Within HSE06, self-trapped holes (a peroxide at charge +2) in amorphous Ga-Zn oxide (Ga:Zn = 1:2) (on atoms within a few Å of an O site at the top of the valence band, originally bonded to Zn at 1.94 Å, Zn at 1.95 Å, Zn at 1.99 Å, Zn at 2.04 Å) (remark: a learned potential made the glass; not checked against measurements, and a related check on crystals missed; one site in one model) is found to have a (2+/0) transition level below the conduction band of 2.36 eV and a (2+/0) transition level above the valence band of 0.41 eV.
Within r2SCAN+rVV10 on rescaled rev-vdW-DF2 geometries, Sc substituting for one Ru atom 0.8 Å beneath the stepped Ru(10$\bar{1}$5) surface (remark: the same calculation in rev-vdW-DF2 missed its lab check on pure metals) is found to have a substitution energy E$_{sub}$ (Sc on the Ru site, elemental solid reference states) of -1.98 eV and an energy of the impurity at this site relative to the same kind of site 3.9 Å deep (negative means more stable here) of -1.41 eV.
The band of the scissor of AsH2 bonded to Si (one mode per cell) at the reacting site after the step AsH3(g) → AsH2* + H* (at the two atoms of one dimer (bare Si and bare Si)) on clean Si0.75Ge0.25(001)-2×1 (2.4 nm² cell) was studied in rev-vdW-DF2 (remark: not checked against measurements; the product may have lower forms), where its I$_{IR}$ per cell (E ⊥ surface) equals 0.6 km/mol.
an O vacancy near the interface of SiO$_{2}$ on polar Al$_{0.25}$Ga$_{0.75}$N surfaces (1.0 Å into the amorphous SiO2 from interface 1, the metal face, (0001), of Al0.25Ga0.75N against SiO2, at a site bonded to 1 Al + 1 Si) was studied in HSE06 (remark: one site in one model; a metastable level; includes a wider rearrangement of the stack; this method missed its lab check; includes rebonding), where its ε$_{vert}$(+1→+2) − E$_{VBM}$(Al$_{0.25}$Ga$_{0.75}$N) equals 0.01 eV, its energy gained by relaxing the defect in charge state +2 from the geometry of charge state +1 equals 2.63 eV and its mass-weighted distortion ΔQ (+2/+1) equals 16.8 amu^½ Å.
the gas-phase protolysis HfI4 + H2O2 → Hf(OOH)I3 + HI was studied in ωB97X-D3(BJ), where its entropy of activation at 298 K and 1 bar (singlet pathway, from separated reactants) equals -157.4 J/(mol K) and its ZPE contribution to ΔH‡ relative to the separated reactants on the singlet surface equals -9.8 kJ mol⁻¹.
Within r2SCAN ΔSCF on r2SCAN+rVV10 geometries, an O atom (in HO2; bonded to O, and to 2 Zn of the surface) of the adsorbed product of the step OH* + H2O2 → OOH* + H2O on hydroxylated w-ZnO(0001) with a bridging OH coverage of 5.6 nm⁻² (coverage 0.92 per nm²) (remark: not checked against measurements; the slab has an unscreened polarization field; the product may have lower forms; less sure, as electrons probably drifted into a level that the hole pulls down) is found to have an O 1s binding energy shift relative to the O atom bonded to H and O in gas-phase H$_{2}$O$_{2}$ of -6.17 eV and a core-hole screening contribution to the O 1s binding-energy shift relative to O bonded to H and O in gaseous H$_{2}$O$_{2}$ of -3.28 eV.
Within r2SCAN, an O atom (bonded to 3 In and 1 Ga; 2.95 Å from the defect) at interstitial H (charge +1; as a hydroxyl; nearest metals In at 2.3 Å, In at 2.5 Å, In at 2.8 Å, In at 2.8 Å and In at 2.8 Å) in amorphous In-Ga oxide (In:Ga = 2:1) (remark: such values missed their lab check; a learned potential made the glass) is found to have an electric quadrupole coupling constant C_Q of the O-17 nucleus of 3.31 MHz and an asymmetry η$_{Q}$ of the quadrupole coupling tensor of 0.88.
the reaction MoHCp2* → MoCp2* + H* on Si-terminated Mo5Si3(110) was studied in RPBE//rev-vdW-DF2, where its reaction barrier measured from the adsorbed reactant equals 0.62 eV.
Within r2SCAN, a Zn atom (bonded to 4 O; 3.26 Å from the defect) at an O vacancy (charge 0; the missing O was bonded to 4 Zn; nearest metals Zn at 1.6 Å, Zn at 1.7 Å, Zn at 1.7 Å, Zn at 2.0 Å and Zn at 3.1 Å) in amorphous Ga-Zn-O with Ga:Zn = 1:5 (remark: such values missed their lab check; a learned potential made the glass) is found to have an electric quadrupole interaction constant C_Q(⁶⁷Zn) of 28.4 MHz and an asymmetry η$_{Q}$ of the quadrupole coupling tensor of 0.61.
Within HSE06, In on Hf's site in HfO2 [Pca21] (charge 0, spin 1/2, about C1 symmetry, nucleus: O with 1 In at 2.07 Å and 2 Hf at 2.08 to 2.14 Å, 2.91 Å from the atom with the most spin) (remark: a lower, rearranged state exists; the electron may be partly the host's own) is found to have a spin-up minus spin-down p occupation in the atom's PAW sphere of 0.025 electrons.
Within HSE06 ΔSCF on r2SCAN geometries, a Zn atom (neighbours O at 1.96, 2.02, 2.02 and 2.07 Å; nearest metal Zn at 3.17 Å; 2.24 Å from the defect) at interstitial H (charge +1; as a hydroxyl; nearest metals Zn at 2.2 Å, Zn at 2.5 Å, In at 2.6 Å, In at 2.6 Å and In at 2.8 Å) in amorphous In-Zn oxide (In:Zn = 1:2) (remark: not checked against measurements; a learned potential made the glass; without the cell's charged background, about 0.2 eV higher per unit of positive charge) is found to have a Zn 2p XPS binding energy shift vs. the mean over Zn atoms in the defect-free film of 0.24 eV.
The reaction C=C + HCl → C(Cl)-CH of one molecule with one C=C bond in a-C:H (36 at.% H, C$_{96}$H$_{54}$) (at one 1.36 Å bond picked as typical, with the attacked C bonded to 3 C, and the double bond's other C to 3 C at angles of 117° and 117° to the bond) was studied in r2SCAN+rVV10 (remark: not checked against measurements; the glass is a bond-switching model; the molecule is no longer intact at the start), where its reactant complex energy with respect to the isolated molecule and the empty glass equals 0.88 eV.